Calculated properties

* *CCO → *C2 + *O on Rh(111) predosed with oxygen to 7.9 atoms nm⁻², lateral cell area: 1.01 nm²: r²SCAN+rVV10//rev-vdW-DF2 (remark: not checked against measurements; the layer rearranges into a higher form than its reference, and a lower one may exist; the search may have missed a lower arrangement of the layer; the slab's lower magnetic state isn't used) surface reaction energy ΔE, each adsorbate in its own cell 2.51 eV
* intermediate of the gas-phase ligand exchange Ir(MeCp)(cod) + AlH3 → IrH(cod) + AlH2(MeCp), singlet, with both the old and the new bonds; cod: 1,5-cyclooctadiene: PW6B95-D3(BJ)//ωB97X-D3(BJ) (remark: not checked against measurements) H − H(separated reactants) at 298 K -64.5 kJ mol⁻¹
* reaction of Si(OSiH₃)₂(OH)–OSiH₃ (model compound for SiO₂) with HF and the H₃O⁺ ion that cleaves the Si–O linkage in water, 3 extra explicit H2O, [preassociated etchant] = 1 M, associative mechanism: LC-ωPBE-D3(BJ)/SMD//B3LYP-D4 (remark: this method missed its lab check) Gibbs free energy of the reactant complex relative to the separated reactants at 25 °C 25.7 kJ mol⁻¹, activation free energy ΔG‡ from the isolated reactants to TS1 at 25 °C (H transfer with formation of the Si-F bond) 73.8 kJ mol⁻¹, free-energy difference at 25 °C (first intermediate, an adduct, minus separated reactants) 53.8 kJ mol⁻¹, ΔG(separated reactants → TS2) at 25 °C (H transfer) 53.5 kJ mol⁻¹, ΔG(separated reactants → adduct Int2) at 25 °C 41.9 kJ mol⁻¹, Gibbs free energy of the product complex relative to the separated reactants at 25 °C 24.4 kJ mol⁻¹
* HfZrO4 (space group P21), Ta on Hf's site, an ordered alloy: DD-RSH-CAM (remark: spin-orbit coupling matters here, and is left out; less sure for a partly filled d or f shell; a charge may not be stable; this method missed its lab check) trap level E_t − E_v (0/-) 5.68 eV, trap depth E_c − E_t (0/-) 1.06 eV, trap level E_t − E_v (-/2-) 5.81 eV, trap depth E_c − E_t (-/2-) 0.93 eV, trap level E_t − E_v (2-/3-) 5.97 eV, trap depth E_c − E_t (2-/3-) 0.77 eV
* the reaction Al(N(CH3)3)* → Al* + N(CH3)3* on Al-terminated RuAl(100): harmonic transition-state theory on r²SCAN+rVV10//rev-vdW-DF2 (remark: the same calculation in rev-vdW-DF2 missed its lab check on barriers; a lower minimum than the products' lies just after the saddle; only an estimate, as no saddle converged) log₁₀(k_−1/s⁻¹), reverse step, per site with θ = 1 for each reacting adsorbate, T = 300 °C 7.4
* a-InGaZnO₄ obtained at a quenching rate of 270 K ps⁻¹, O atom (bonded to 3 In and 1 Zn at 2.07 to 2.17 Å), pristine, quenched model 5: r2SCAN (remark: such values missed their lab check; a learned potential made the glass) C_Q(¹⁷O) 1.60 MHz, η_Q 0.71
* gas-phase dissociative electron attachment e⁻ + ZrEtCl3 → ZrEtCl2⁻ (rearranged) + Cl: CCSD(T)//ωB97X-D3(BJ) (remark: not checked against measurements; a ground state's spin is unsure) thermochemical threshold at 0 K 3.99 eV
* gaseous Ga(OiPr), name: isopropoxogallium: binary-encounter-Bethe (BEB) theory on Hartree-Fock orbitals with an ωB97M-V threshold (remark: not checked against measurements) Maxwellian-averaged ionization rate coefficient at an electron temperature of 2 eV 3.3e-16 m³/s, Maxwellian-averaged ionization rate coefficient at an electron temperature of 3 eV 2.5e-15 m³/s, Maxwellian-averaged ionization rate coefficient at an electron temperature of 5 eV 1.6e-14 m³/s, Maxwellian-averaged ionization rate coefficient at an electron temperature of 10 eV 8.3e-14 m³/s